First-principles data

LiBaB3S6 (Cc)
functional: PBE+D3
remark: doubtful
hole effective mass (harmonic mean over directions): 2.334 m_0

rhombohedral InTe (R3m), ultrathin sheet, 3 layers
functional: r²SCAN+D3(BJ)
hole effective mass (harmonic mean over directions): 1.105 m_0